Calculated properties

RbScTe2 (#166), uniaxial strain ∥ [1-100]: +1% | r2SCAN | softest optical mode frequency at q = 0 (negative if unstable) 67.26 cm-1 | direction-averaged optical dielectric constant 6.858 | mean long-wavelength refractive index 2.619
LaInSi2 (P-3m1) | HSE06 | softest optical mode frequency at q = 0 (negative if unstable) 61.00 cm-1